DFT results

r2SCAN run on antipolar orthorhombic (Pbca) Hf0.5Zr0.5O2 with Ca on 3.12% of the cation sites and compensating vacancies on 1.56% of the O sites, clamped to the polar phase's (111) plane at +1% biaxial strain, in its own lowest orientation, one quasi-random Zr16Hf15CaO63 cell (remark: not checked against measurements) finished: film energy relative to the polar orthorhombic phase (Pca2_1) film = -5.9 meV per formula unit